Calculated properties

compound	space group	functional	mean atomic volume [Å³ per atom]
AgFrS	#63	r²SCAN	38.7
FeCu3	P4/mmm	TM	11.5
AgCu4Li5	#65	r²SCAN	13.7
Nb4W	I4/m	HSE	17.4